compound, space group, system, functional, remark, result
O vacancy close to the interface between SiO2 and the underlying Si3N4, -, "layer: amorphous SiO2, distance from interface 2: 5.2 Å, bonded atoms: 2 Si", HSE06, one site in one model, "net spin moment (charge state +2) 0.00 μB; shortest distance across the vacancy, Si-Si (charge state +2) 4.78 Å"
dissociation of adsorbed CH3NH into adsorbed CH2NH and H on Ni/Si-terminated NiSi(010) (b < a < c setting), -, -, rev-vdW-DF2, "this method missed its lab check; the barrier may be too low, as DFT didn't follow the whole path", activation barrier from the adsorbed reactant 0.77 eV
isolated neutral K–Co atom pair, -, "lowest state found, impact parameter b = 0, vs. Ecm", scalar-relativistic MP2, not checked against measurements, distance of closest approach (at 1 eV) 1.811 Å; distance of closest approach (at 100 eV) 0.894 Å; distance of closest approach (at 300 eV) 0.692 Å; distance of closest approach (at 1000 eV) 0.497 Å; distance of closest approach (at 3000 eV) 0.3317 Å
reaction HCl* + O* → OH* + Cl* on Co/Si-terminated CoSi2(110), -, -, RPBE//rev-vdW-DF2, not checked against measurements, reaction energy (each species adsorbed separately) -0.41 eV
wurtzite ZnO(10-10) (initially clean) at a coverage of 3.0 HBr/nm², -, 1.34 nm² supercell, r2SCAN+rVV10, from a provisional projection, mean Br-Zn ICOHP (added Br bonded to 2 Zn) -1.53 eV; mean Br-Zn bond order ICOBI (added Br bonded to 2 Zn) 0.27
Mo(NMe2)4 adsorbed on bare Cu(111), -, "coverage 0.67 per nm², intact", r2SCAN+rVV10, this method missed its lab check, adsorption energy (negative if bound) -1.90 eV
freestanding (001)-oriented monoclinic Hf0.5Zr0.5O2 (P21/c) thin film with a thickness of 6 cation layers, -, "Hf and Zr alternating plane by plane, 2 surface O swapped for 2 F apiece on each side of a cell of area 27 Å²", r2SCAN+rVV10, not checked against measurements, surface stress along the cell's 5.11 Å edge (positive if tensile) -0.55 N/m; surface stress perpendicular to the cell's 5.11 Å edge (positive if tensile) -0.66 N/m; magnitude of the shear surface stress along the cell's 5.11 Å edge 1.40 N/m
cyclo[C(CH2CH3)CHCH(O)CHCHCH](ads) on Mo(111), -, -, rev-vdW-DF2, this method missed its lab check, "formation energy (against CH4(g), H2O(g) and H2(g)) 5.27 eV"
Ni at the Σ3 (111)[1-10] symmetric tilt grain boundary of bcc W, -, solute coverage of one atom per 0.70 nm², PBEsol, the same calculation in r2SCAN missed its lab check, segregation energy from a substitutional site in bulk W (negative if bound) (most stable site) -1.86 eV
amorphous HfO2, -, "one Ne atom, at one cell's lowest site, centred 2.29 Å from the nearest atom of the undisturbed glass, closest contact Ne to O 2.43 Å", r2SCAN on r2SCAN+rVV10 geometries, not checked against measurements; a learned potential made the glass, "solution energy (from the free gas, negative if bound) 0.47 eV"
the reaction SiH2OH* → SiHOH* + H* on Si-terminated tetragonal WSi2(112), -, -, harmonic transition-state theory on RPBE//rev-vdW-DF2, -, "log10 of the forward rate constant in s⁻¹ (200 °C) 8.7; log10 of the forward rate constant in s⁻¹ (300 °C) 9.6; log10 of the forward rate constant in s⁻¹ (400 °C) 10.1; log10 of the backward rate constant in s⁻¹ (300 °C, per site at unit coverages) 5.4"
gaseous SbCl2⁻, -, "singlet, anion of: antimony dichloride", B2GP-PLYP-D3(BJ)//ωB97X-D3(BJ), a ground state's spin is unsure, electronic energy of the triplet relative to the singlet 0.00 eV
tantalum, "Im-3m, #229", "freestanding 0.23-nm-thick (110)-oriented thin film, 1 monolayer, 300 K, transport along [001]", r2SCAN, not checked against measurements, ballistic conductance per width 8.01 G₀/nm; ballistic conductance per cross-sectional area 2.65 ×10¹⁵ S/m²; ratio to the bulk's ballistic conductance per area 1.51; ratio to the bulk's conductivity (at the same constant relaxation time) 1.65
β-silicon nitride, "P63/m, #176", "B replacing Si complexed with an interstitial H atom, charge -1, spin 1/2, about C1 symmetry, nucleus: N with 3 Si at 1.73 to 1.74 Å, 2.5 Å from the atom with the most spin", HSE06, this charge is never the stable one, net p spin on the atom (in its PAW sphere) 0.025 electrons
clean Ru(0001), -, "reaction RuCpEt(CO)2 → Ru(C5H5)Et(CO)* + CO* (RuCpEt(CO)2 = dicarbonyl(cyclopentadienyl)(ethyl)ruthenium) at a full inhibitor layer of butanethiol (bound by BuSH → C4H9S* + ½ H2; 5.7 per nm²), less one molecule per cell,, lateral cell area 1.57 nm², under 10 Pa of gas", transition-state theory on optB88-vdW//r2SCAN+rVV10, "not checked against measurements; from a constrained structure, not a true saddle; the inhibitors move aside, over an unknown barrier; the top may be a constrained point on the way into the layer; with estimated vibrations", log10 of the rate constant of the reaction from the adsorbed state in s⁻¹ (250 °C) -2.1
gas-phase dissociative ionization e⁻ + MoCl3(PMe3) → MoCl2(PMe3)⁺ + Cl + 2 e⁻, -, -, r2SCAN-D4//ωB97X-D3(BJ), not checked against measurements; a ground state's spin is unsure, thermochemical threshold energy at 0 K 10.42 eV
"Ce-substituted HfO2 (monoclinic, P21/c) with a Ce cation fraction of 6.25%", -, "coherent with the (111) plane of the polar phase at +2% biaxial strain, in its own most stable orientation, one SQS supercell (Hf30Ce2O64)", PBEsol, not checked against measurements, shortest edge of the pseudocubic cell 4.959 Å; middle edge of the pseudocubic cell 5.115 Å; longest edge of the pseudocubic cell 5.325 Å
organosilicate glass (SiCOH) with 25% of its bridges as Si-CH2-Si (Si32C16O48H32 model), -, "reaction Si-C + NH3 → Si-NH2 + H-C of one molecule with one Si-C bond, one bond chosen as representative, 1.87 Å long, coordination 2 O + 2 C at the attacked Si and 2 H + 2 Si at the leaving C, angles to the bond at that C 109°, 110°, 111°", r2SCAN+rVV10, "barely checked against measurements; the glass is a bond-switching model; probably about 0.2 eV too low, to judge by coupled cluster on molecules", transition-state energy (relative to the free gas and the empty glass) 2.26 eV; activation barrier (from the molecule's lowest state beside the bond) 2.68 eV
alpha-Al2O3, R-3c, "interstitial Rh, charge +3, atom: Rh with 6 O at 1.95 to 2.06 Å and 1 Al at 2.25 Å, part of the defect", PBEsol ΔSCF on r2SCAN geometries, "such values missed their lab check, which had only other elements", core-level Rh 3d binding-energy shift (relative to Rh on Al's site at charge 0) 1.78 eV
antipolar orthorhombic (Pbca) ZrO2 doped with 6.25 cat.% Ge, -, "coherent with the (111) plane of the polar phase at 0% biaxial strain, in its own most stable orientation, one SQS supercell (Zr30Ge2O64)", r2SCAN+rVV10, not checked against measurements, shortest edge of the pseudocubic cell 5.032 Å; middle edge of the pseudocubic cell 5.084 Å; longest edge of the pseudocubic cell 5.248 Å
am-InGaZnO4, -, "In atom (bonded to 6 O; 3.78 Å from the defect) at an O vacancy (charge 0; the missing O was bonded to 1 In, 1 Ga and 2 Zn; nearest metals Zn at 1.5 Å, Ga at 2.0 Å, Zn at 2.3 Å, In at 2.9 Å and Ga at 3.3 Å)", HSE06 on r2SCAN geometries, "such values missed their lab check, which had only other elements; a learned potential made the glass", quadrupole coupling C_Q of ¹¹⁵In 162 MHz
the gas-phase dissociative ionization e⁻ + SnCl3(OSiMe3) → SnCl2(OSiMe3) + Cl⁺ + 2 e⁻, -, -, ωB97M-V//ωB97X-D3(BJ), not checked against measurements, thermochemical threshold energy at 0 K 16.63 eV
reaction Ni(CH2CHCH2)Cp(g) + 2 SiH4(g) → NiSi2(s) + 8/5 CpH(g) + 21/5 H2(g), -, -, RPBE//rev-vdW-DF2, "this method missed its lab check, putting depositions too far uphill", electronic reaction energy -1.19 eV; reaction free energy with each gas at 1 bar (200 °C) -2.81 eV; reaction free energy with each gas at 1 bar (300 °C) -3.10 eV; reaction free energy with each gas at 1 bar (400 °C) -3.41 eV
"ordinary bond between two As atoms in the near-interface region of Al2O3 on (001)-oriented, As-terminated In0.5Ga0.5As", -, "1.2 Å into the In0.5Ga0.5As from interface 2, the lower As-terminated (001) face of In0.5Ga0.5As against Al2O3, total charge 0, reaction: As-As + H2 → As-H + H-As", r2SCAN + harmonic transition-state theory, "one path at one site in one model; a higher saddle may be missing; more than one step, with one saddle converged; only H's modes are counted; no tunnelling; not checked against measurements", "kinetic isotope effect on the forward rate, hydrogen over deuterium (at 125 °C) 1.9; kinetic isotope effect on the forward rate, hydrogen over deuterium (at 400 °C) 1.9; kinetic isotope effect on the reverse rate, hydrogen over deuterium (at 125 °C) 1.7; kinetic isotope effect on the reverse rate, hydrogen over deuterium (at 400 °C) 1.6"
zinc-blende gallium antimonide, -, interstitial As atom, DD-RSH-CAM, -, "distance from the As atom to its nearest neighbour, Ga (charge +1) 2.34 Å; distance from the As atom to its nearest neighbour, Ga (charge 0) 2.38 Å; distance from the As atom to its nearest neighbour, Ga (charge -1) 2.33 Å"
isolated neutral Li–Zn atom pair, -, "zero of energy at infinitely separated atoms, lowest electronic state obtained", scalar-relativistic MP2, not checked against measurements, interaction energy (0.3 Å apart) 750.5 eV; interaction energy (0.35 Å apart) 513.3 eV; interaction energy (0.4 Å apart) 367.1 eV; interaction energy (0.45 Å apart) 271.8 eV; interaction energy (0.5 Å apart) 205.9 eV; interaction energy (0.6 Å apart) 121.3 eV
4H-SiC, P63mc, "F on C's site next to N on C's site, 4H polytype, charge +1, spin 1/2, on the hexagonal site of C and the quasi-cubic site of C, about C1 symmetry, nucleus: Si with 3 C at 1.87 to 1.98 Å, 3.21 Å from the atom with the most spin", PBEsol on HSE06 geometries, this charge is never the stable one, net spin on the atom (in its Voronoi cell) 0.100 electrons
Co(CH2CHCH2)(CO)3 + AlCl3 → CoCl(CO)3 + Al(CH2CHCH2)Cl2 (gas-phase ligand exchange), -, -, r2SCAN-D4//ωB97X-D3(BJ) (ωB97X-V for some structures), not checked against measurements, "transition-state enthalpy at 298 K (relative to the separated reactants, singlet path, step 1 of 2) 18.9 kJ/mol"
gas-phase dissociation PhPO3H2⁻ → C6H6O3P⁻ (SMILES [O]P(=O)(O)c1ccccc1) + H, -, parent molecule: phenylphosphonic acid, ωB97M-V//ωB97X-D3(BJ), not checked against measurements; the ion is at best metastable, dissociation energy at 0 K 0.55 eV
gas-phase dissociation Hf(NEtMe) → Hf + NEtMe, -, -, r2SCAN-D4//ωB97X-D3(BJ), not checked against measurements; an atom's spin-orbit lowering may be too small, bond dissociation energy at 0 K 3.81 eV
gas-phase MoH2F4 fragmenting into MoHF4 and atomic hydrogen, -, -, r2SCAN-D4//ωB97X-D3(BJ), not checked against measurements, bond dissociation energy at 0 K 1.71 eV
zinc-blende BP, F-43m, "As on B's site, neutral, 1e20 defects/cm³", HSE06 (partly with r2SCAN force constants) + T-matrix and Boltzmann transport, "the same calculation in r2SCAN missed its lab check; rough, as its electronic state depends on the k-points; the force constants are rough", mean phonon-defect scattering rate from the force-constant change alone (1.5 THz) 0.21 ns⁻¹; mean phonon-defect scattering rate from the force-constant change alone (2 THz) 0.77 ns⁻¹; mean phonon-defect scattering rate from the force-constant change alone (3 THz) 6.3 ns⁻¹; mean phonon-defect scattering rate from the force-constant change alone (4 THz) 100 ns⁻¹; mean phonon-defect scattering rate from the force-constant change alone (6 THz) 90 ns⁻¹; mean phonon-defect scattering rate from the force-constant change alone (8 THz) 110 ns⁻¹